- CsThIr4Si4 (P4/mmm): DFT-r2SCAN shear modulus 54 GPa, Young's modulus E 131 GPa
- AcNiC2 (Amm2): DFT-r2SCAN shear modulus 76 GPa, Young's modulus E 191 GPa
- Ni3ZnB (Pm-3m): DFT-r2SCAN shear modulus 47 GPa, Young's modulus E 129 GPa
- Cu2Cd5GaS8 (P-42m): DFT-r2SCAN shear modulus 18 GPa, Young's modulus E 50 GPa
- K2La5In2Te6 (P-3m1): r2SCAN+rVV10 shear modulus 23 GPa, Young's modulus E 57 GPa
- Mg2PtGa (P63/mmc): DFT-r2SCAN shear modulus 54 GPa, Young's modulus E 137 GPa
- Hg3In2Te2O12 (Pn-3): r2SCAN+rVV10 shear modulus 59 GPa, Young's modulus E 158 GPa
- Zr6Au3C4 (P63/mmc): DFT-r2SCAN shear modulus 80 GPa, Young's modulus E 207 GPa
- CeHfO2N (Pna21): DFT-r2SCAN shear modulus 99 GPa, Young's modulus E 252 GPa
- La2Os (Pnma): DFT-r2SCAN shear modulus 20 GPa, Young's modulus E 54 GPa
- CoSbSe (Pmn21): r2SCAN+rVV10 shear modulus 80 GPa, Young's modulus E 194 GPa
- CsC4Bi2Se (P2/m): r2SCAN+rVV10 shear modulus 27 GPa, Young's modulus E 68 GPa
- YNi4Zn (P6222): DFT-r2SCAN shear modulus 68 GPa, Young's modulus E 178 GPa
- CsLa2Ti6Bi10 (Fmmm): r2SCAN+rVV10 shear modulus 22 GPa, Young's modulus E 56 GPa
- LiLa3SnTe3 (P21/m): DFT-r2SCAN shear modulus 18 GPa, Young's modulus E 46 GPa
- SrNbO3 (P-1): DFT-r2SCAN shear modulus 46 GPa, Young's modulus E 122 GPa